Within SCAN, Ge1 Si7 (R3) is found to have a density of states within about 0.2 eV of the Fermi level of 0.052 states/eV per atom.

Within r2SCAN, C3 V2 W1 (Cm) is found to have a density of states within about 0.2 eV of the Fermi level of 0.784 states/eV per atom, a Drude plasma energy (mean over directions) of 3.713 eV and a resistivity times mean free path, ρλ (mean over directions) of 9.854 10⁻¹⁶ Ω m².

N1 Ti2 (P$\bar{3}$m1) (+1.2% shear deformation between [11$\bar{2}$0] and [1$\bar{1}$00]) was studied in r2SCAN+rVV10, where its density of states within about 0.2 eV of the Fermi level equals 0.945 states/eV per atom, its mean Fermi velocity equals 2.346 10⁵ m/s, its energy relative to the unstrained cell equals 0.870 meV/atom and its shear stress equals 1.921 GPa.

Ge1 In3 (I4/mmm) was studied in PBEsol (remark: doubtful), where its density of states within about 0.2 eV of the Fermi level equals 0.446 states/eV per atom.